First-principles data

DD-PBE0 on HSE06 geometries gives Al on Si's site next to a vacancy of Si in diamond cubic Si [Fd-3m] (charge -1, spin 1, about D3d symmetry, nucleus: Si with 4 Si at 2.36 to 2.39 Å, 4.0 Å from the atom with the most spin, mean of 6 alike) (remark: the ground state is unsure; the isotropic part lacks core polarization) a ²⁹Si a_iso of -3.12 MHz and an anisotropic ²⁹Si hyperfine constant b (A∥ = a + 2b) of -0.87 MHz.
PBEsol on HSE06 geometries predicts that Cr_Si in beta-Si3N4 [P63/m] (charge 0, spin 1, about Cs symmetry, nucleus: Si with 4 N at 1.73 Å, 3.04 Å from the atom with the most spin) (remark: the isotropic part lacks core polarization) has a ²⁹Si a_iso of -6.62 MHz and an anisotropic ²⁹Si hyperfine constant b (A∥ = a + 2b) of -0.84 MHz.